First-principles data

formula, space group, functional, result
Mn4Ta2O9, P-3c1, r²SCAN+U shifted to the HSE06 gap, "direct absorption edge (α = 1 μm⁻¹) 4.20 eV; calculated absorption onset relative to the band gap 0.08 eV; direct absorption edge (α = 10 μm⁻¹) 4.53 eV; 589 nm absorption coefficient due to k-conserving transitions 0.00 per μm; ideal solar cell efficiency η (thickness L = 0.5 μm, direct absorption) 0.0 %"
Ti7Zn, I4/mmm, DFT-r2SCAN, magnetic moment 0.00 μ_B/atom
TlC3ON3, C2/c, DFT-r2SCAN, shortest C–N bond length 1.16 Å; shortest O–N bond length 1.26 Å; shortest Tl–O bond length 2.74 Å
VZn, P21/m, DFT-r2SCAN, V 3d orbital occupancy per atom 4.1; EF-referenced center of mass of the occupied V 3d partial DOS -1.44 eV; Zn 3d orbital occupancy per atom 9.9; EF-referenced center of mass of the occupied Zn 3d partial DOS -7.51 eV
Ag9InGa2, P4/mmm, DFT-r2SCAN, imaginary part of the dielectric constant due to interband transitions at 0.5 eV 46; imaginary part of the dielectric constant due to interband transitions at 0.75 eV 26; imaginary part of the dielectric constant due to interband transitions at 1 eV 33; imaginary part of the dielectric constant due to interband transitions at 1.25 eV 25; imaginary part of the dielectric constant due to interband transitions at 1.5 eV 13; imaginary part of the dielectric constant due to interband transitions at 2 eV 4.9
Cu2PtSn, Pmmn, DFT-r2SCAN, "optical dielectric constant (real part, 633 nm) -5.4; imaginary part of the relative permittivity at 633 nm 12"
TiTaW6, P4/mmm, DFT-r2SCAN, formation energy per atom -0.07 eV per atom
CuZnSe2, R3m, DFT-r2SCAN, B0 70 GPa
Cm(OH)2F, P21/m, DFT-r2SCAN, shortest O–H bond length 0.96 Å; shortest Cm–F bond length 2.44 Å
Ba2Pd4GaSn, P-3m1, DFT-r2SCAN, magnitude of the Ga quadrupole coupling constant 41.9 MHz; highest Ga NQR frequency 21.0 MHz; Vzz(Sn) 15.2 ×10²¹ V/m²; EFG asymmetry parameter η at the Sn site 0.00
Sc6Pt2Ga, Immm, DFT-r2SCAN, "optical dielectric constant (real part, 633 nm) -2.8; imaginary part of the relative permittivity at 633 nm 19"
FrRbH2, P4/mmm, r²SCAN+rVV10, splitting of the top two valence bands 0.31 eV